one-shot HSE06 on r²SCAN+rVV10 orbitals and geometries predicts that a free-standing wurtzite (P6_3mc) ZnO(0001) slab with 7 cation layers (p(2×2), +P face capped with 2 OH⁻ and −P face with 2 H⁺, 1 Ca on Zn sites per 36 Å², dopants in the top cation layer of the −P face) (remark: not checked against measurements) has a solution energy (taking up rock-salt CaO and giving off wurtzite ZnO) of 0.607 eV per Ca.
r²SCAN+rVV10 gives SiH2(NEt2)2 adsorbed on bare TiN(111), ending in Ti (coverage 0.68 per nm², intact) (remark: the slab's magnetism is unchecked; the slab's magnetism is probably much exaggerated; at best metastable, as a reacted form is lower in r2SCAN+rVV10) a largest C-N bond length change upon adsorption of 0.035 Å.
rev-vdW-DF2//r²SCAN+rVV10 predicts that the reaction N-H* + Ge(OEt)4 → N-Ge(OEt)3* + EtOH (first ligand exchange) on β-Si3N4(0001) slab with 6.0 NH2 and 6.0 NH surface sites per nm² (periodic cell with a 1.50 nm² cross section) (remark: not checked against measurements) has an adsorption energy E_ads of the reactant (negative = exothermic) of -0.79 eV, an overall reaction energy ΔE (isolated reactants → isolated products) of -0.39 eV, a final-state energy with the by-product desorbed, referenced to the isolated reactants (best site found) of -0.48 eV, an energy of reaction with all products still adsorbed, relative to the isolated reactants of -0.72 eV and a desorption energy of the gas-phase product of 0.33 eV.
rev-vdW-DF2 gives the reaction BH2N(C(CH3)(NCH3))(CH3)* → BHN(C(CH3)(NCH3))(CH3)* + H* on Ru(10-11) (remark: not checked against measurements; a lower, chelated state may have been missed) a ΔE of reaction with adsorbates at infinite separation of -0.34 eV.
DD-PBE0 on HSE06 geometries gives Cu on Si's site in 3C-SiC (space group F-43m) (3C polytype, charge -1, spin 1, about C3v symmetry, nucleus: Si with 4 C at 1.86 to 1.90 Å, 3.06 Å from the atom with the most spin, mean of 6 alike) (remark: the isotropic part lacks core polarization) an isotropic part of the ²⁹Si hyperfine tensor of 4.10 MHz and an anisotropic part b of the silicon-29 hyperfine interaction (where A∥ = a + 2b) of -0.60 MHz.
r²SCAN gives an O atom (bonded to 2 In and 2 Ga; 3.52 Å from the defect) at an O vacancy (charge +2; the missing O was bonded to 4 In; nearest metals In at 2.2 Å, In at 2.4 Å, In at 2.6 Å, Ga at 2.7 Å and In at 2.8 Å) in amorphous In-Ga-Zn oxide (In:Ga:Zn = 2:3:1) (remark: such values missed their lab check; a learned potential made the glass; the sign means little, as η is near 1) a ¹⁷O quadrupolar coupling constant C_Q of 2.78 MHz and an asymmetry parameter η of the electric field gradient tensor of 0.97.
r²SCAN+rVV10 gives WF6 on the clean rutile GeO2(110) surface (coverage 0.93 × 10¹⁴ cm⁻², molecular state) (remark: partly dissociated, with a bond stretched by over 18%) an E_def(surface) of 1.31 eV, an E(adsorbate in adsorbed geometry) − E(relaxed free adsorbate) of 3.70 eV, an interaction energy of adsorbate and substrate frozen in their adsorbed geometries of -6.02 eV and a nonlocal dispersion contribution to the adsorption energy of -0.46 eV.
LAK on r²SCAN geometries gives an In atom (bonded to 5 O; 2.74 Å from the defect) at interstitial H (charge +1; as a hydroxyl; nearest metals In at 2.6 Å, Zn at 2.6 Å, In at 2.7 Å, In at 2.7 Å and In at 3.0 Å) in a-In-Zn-O (cation ratio In:Zn = 2:1) (remark: such values missed their lab check, which had only other elements; a learned potential made the glass; includes a lasting rearrangement of the glass) a ¹¹⁵In quadrupolar coupling constant C_Q of -220 MHz.
rev-vdW-DF2 predicts that the band of the Si-H stretch of SiH bonded to three Si (4 modes per cell) at the reacting site after the step Si-H* + Ru(EtCp)(dmpd) → Si-Ru(EtCp)* + Hdmpd (dmpd = 2,4-dimethylpentadienyl) on H/Si(100)-(2×1) at 1 ML coverage (one H on each dimerized Si) (lateral cell size 1.2 nm²) (remark: the product may have lower forms) has an intensity-weighted average harmonic wavenumber of 2056 1/cm.
HISS predicts that substitutional F on the O site in amorphous Ga-Zn-O (Ga:Zn = 1:2) (averaged over sites) (remark: a learned potential made the glass; not checked against measurements) has a Fermi level, counted upwards from the conduction band minimum, at which the ion takes two electrons and parts into a neutral O vacancy and a distant ion (charge +1) of -0.06 eV.
r²SCAN predicts that B on O's site in wurtzite BeO (space group P63mc) (charge -3) has a B self-force constant along the softest principal axis of 27.6 eV/Å², a B self-force constant in the principal direction of intermediate stiffness of 34.9 eV/Å² and an on-site IFC of B (stiffest axis) of 35.3 eV/Å².
r²SCAN-D4//ωB97X-D3(BJ) predicts that the reactant complex of the gas-phase insertion Ta(CH3)3Cl2 + SiF2 → Ta(SiClF2)(CH3)3Cl (singlet) (remark: not checked against measurements) has a ΔH(298 K) relative to separated reactants of -19.6 kJ/mol.
r²SCAN gives boron on a lattice site next to tin on a lattice site in diamond (carbon) (lowest-energy structure taken separately for each charge) (remark: the pair may not be bound) a lowest of the three principal elastic dipole components, charge -1, Fermi level pinned to the VBM (positive = lattice dilation) of 52.0 eV, an intermediate principal component of the defect elastic dipole in charge state -1, Fermi energy at the valence-band maximum, positive for a defect that expands the host of 52.0 eV and a P_max(q = -1, EF = E_VBM), largest eigenvalue of the elastic dipole tensor (positive = expansion) of 52.9 eV.
GGA-PBEsol gives anatase TiO2 with 3 Sb for Ti and 1 Li for Ti in 16 formula units (lowest arrangement found, stress-free, space group C2, the ideal anatase cell's axes a ≤ b) (remark: not checked against measurements; includes local shifts around the defects) a mean polar off-centring of titanium along the a axis of 0.007 Å, an average Ti polar off-centering along b of 0.007 Å, an average polar displacement of Ti along c of 0.000 Å and an ionic polarisation using formal charges of 0.8 μC/cm².
HSE06 at r²SCAN's lattice predicts that Al on Ga's site next to B on Ga's site in wurtzite GaN (space group P63mc) (charge +1, Cs symmetry, local vibrational mode: the highest of 10 found about its light atoms) (remark: further local modes may be missing) has a harmonic vibrational frequency of 945 1/cm.
optB88-vdW//rev-vdW-DF2 gives the reaction Ni(tmeda)Cl* → NiCl* + tmeda* on Al-terminated Ni2Al3(10-11) (tmeda: tetramethylethylenediamine) (remark: this method puts whole depositions too far uphill) a ΔE of reaction with adsorbates at infinite separation of 0.21 eV.
PBEsol on HSE06 geometries predicts that an O vacancy with added H (charge +1; 0.7 Å into the amorphous SiO2 from the interface; nearest its centre are H at 1.2 Å, O at 1.3 Å and Si at 1.6 Å) in a stack of SiO2/4H-SiC(11-20) interface (remark: atoms' shifts narrowly missed their lab check; one small model of the interface; the passivant doesn't stay bonded at the defect) has an initial-state C 1s XPS shift produced by the defect at a single atomic site 3.7 Å from its center of 0.66 eV, an initial-state O 1s XPS shift produced by the defect at a single atomic site 3.9 Å from its center of 0.86 eV, an initial-state O 1s XPS shift produced by the defect at a single atomic site 4.0 Å from its center of 0.55 eV, an initial-state Si 2p XPS shift produced by the defect at a single atomic site 4.0 Å from its center of 0.52 eV, an initial-state Si 2p XPS shift produced by the defect at a single atomic site 4.1 Å from its center of 0.62 eV and an initial-state O 1s XPS shift produced by the defect at a single atomic site 4.4 Å from its center of 0.66 eV.
r²SCAN gives vacancy-mediated tantalum diffusion on the titanium sublattice in alpha-titanium (path: the lowest for long-range travel) (remark: a rival form or path lies close; the same calculation in PBEsol missed its lab check) a lowest principal component of the activation elastic dipole tensor, transition state minus the orientation average of the ground state (positive if the crystal expands) of -6.1 eV, a ΔP2 (ΔP1 ≤ ΔP2 ≤ ΔP3), principal values of the saddle-point elastic dipole minus the orientation-averaged ground-state dipole, positive = expansive of -4.8 eV and a largest eigenvalue of ΔPij = Pij(saddle) − ⟨Pij(ground state)⟩ averaged over orientations (positive for lattice expansion) of 4.5 eV.
r²SCAN gives a phosphorus-on-indium antisite defect next to an indium vacancy defect in zinc-blende indium(III) phosphide (charge state -1) a net Bader charge of one phosphorus atom located 4.1 Å from the centre of the defect of -0.68 e, a net Bader charge of one phosphorus atom located 4.2 Å from the centre of the defect of -0.58 e, a mean QTAIM charge q(In) of 4 atoms 5.4 Å from the centre of the defect of 0.79 e and a net Bader charge of one indium atom located 6.1 Å from the centre of the defect of 0.80 e.
r²SCAN predicts that substitutional gallium on an tungsten site in a-Ni55W45 (averaged over sites) (remark: not checked against measurements; a learned potential made the glass; only 1 site gave a value) has a formation energy of the substitutional atom, bulk Ga and W references of -0.21 eV.
r²SCAN+rVV10 gives the etch step (*O)3Si(OH) + HF(g) → (*O)3SiF + H2O(g) (HF replacing OH) on a-SiO2 with 4.1 OH/nm² (four-coordinate silicon site, initial bond distances to oxygen 1.60, 1.63, 1.64 and 1.64 Å, 1.45 nm² cell) (remark: not checked against measurements; one patch of a glass that a learned potential made; one site of one small amorphous model; the surface is metastable, as it has a lower form) an E_ads before reaction (negative = bound) of -0.66 eV.
r²SCAN ΔSCF on HSE06 geometries gives an O atom (bonded to 3 Zn at 1.98 to 2.08 Å and 1 In at 2.15 Å; 2.9 Å from the defect's centre; 5.7 Å into the amorphous InGaZn4O7 from the interface) at an O vacancy (charge 0; 5.5 Å into the amorphous InGaZn4O7 from the interface) in a stack of a-HfO2/a-InGaZn4O7 stack (remark: atoms' shifts narrowly missed their lab check; one small model of the interface) an O 1s core-level shift relative to the same atom in the defect-free structure of -0.04 eV.
r²SCAN+rVV10 predicts that the reaction Ti-O + H2 → Ti-H + H-O of one molecule with one Ti-O bond in amorphous SrTiO3 (at one 1.8 Å bond picked as typical, with the attacked Ti bonded to 4 O, and the leaving O to 1 Ti and 4 Sr at angles of 83°, 86°, 106° and 120° to the bond) (remark: a learned potential made the glass; reducing the cations instead may be far more favourable; the attacked bond doesn't fully break) has a calculated gamma-point energy gap of the simulation cell at the TS geometry of 3.18 eV and a calculated product-state energy gap of the cell at the Gamma point of 3.10 eV.
r²SCAN + Landauer transport gives the C54 TiSi2 (131) twin boundary with Al substituting for Si (1.37 solutes/nm², a < b < c setting) (remark: this method missed its lab check on pure metals' clean boundaries; may not be converged) a solute contribution to the specific grain boundary resistance of -0.22 fΩ m², a specific resistance (resistance × area) of 1.72 fΩ m², a mean probability of electron backscattering at the interface of 51.7 % and a Landauer conductance per unit area of 0.3011 ×10¹⁵ S/m².